When a neutral Si-site vacancy (V_Si) in tetragonal Sc4 Se3 Si1 in I4/mmm (32-atom cell, from the pure elements) is calculated with HSE06 (remark: doubtful: it includes the strain energy of another functional's geometry), the formation energy is 2.7 eV. We ran r2SCAN on trigonal Pt7 Zn2 in P-31m and found that its density of states within about 0.4 eV of the Fermi level is 0.675 states/eV per atom, its shear modulus (Hill average) is 73.11 GPa, its Young's modulus (Hill average) is 199.1 GPa, its elastic constant C11 is 362.4 GPa, its elastic constant C12 is 176.9 GPa and its elastic constant C13 is 181.2 GPa. When triclinic Pb2 S3 Sn2 Te1 in P-1 is calculated with HSE06, the calculated smallest direct gap is 0.351 eV. When the (100) surface of Co3Ga2Ge2 in Immm (9.7 Å film) is calculated with MACE-MPA-0 (machine-learned potential), the surface energy is 1.1 J/m2.